P-4m2 AlInP2(100) [zincblende (110)] on Fm-3m ThO2(110) was studied in r²SCAN+rVV10, where its interface separation energy equals 1.88 J/m², its shortest interfacial contact distance equals 1.80 Å and its interface dipole Δ equals 3.33 eV.
Within r²SCAN+rVV10, P63/mmc Ta2GaC(0001) on I4/mcm W5Si3(101) is found to have an interface separation energy of 4.86 J/m², a shortest interfacial contact distance of 2.53 Å and a contact potential difference V_CPD of 0.256 eV.
Within r²SCAN+rVV10, F-43m CdS(111)A on P-3m1 Ge2Sb2Te5(0001) is found to have an interface separation energy of 0.373 J/m², a shortest interfacial contact distance of 3.14 Å and an interface dipole Δ of 0.501 eV.
Within r²SCAN+rVV10, Fd-3m C(100) on C2/c BeP2(11-1) is found to have an interface separation energy of 3.38 J/m² and a shortest interfacial contact distance of 1.72 Å.
Pnma MoGe2(100) on Fm-3m Al(100) was studied in r²SCAN+rVV10, where its interface separation energy equals 2.29 J/m², its shortest interfacial contact distance equals 2.41 Å and its contact potential difference V_CPD equals 0.550 eV.
the CaThBr₆ bilayer was studied in r²SCAN+rVV10, where its separation work equals 0.347 J/m², its shear stiffness equals 43.4 GPa/nm and its vdW gap between facing atomic planes equals 1.66 Å.
hexagonal Ru(0001) on an orthorhombic Bi₂Al₄O₉(010) substrate was studied in r²SCAN+rVV10 (remark: this method failed a lab check: work of separation), where its interface separation energy equals 0.577 J/m².
Within r²SCAN+rVV10, hexagonal RhTe(101̄1) on a tetragonal Ca₄As₂O(101) substrate (remark: this method failed a lab check: work of separation) is found to have an interface separation energy of 1.13 J/m².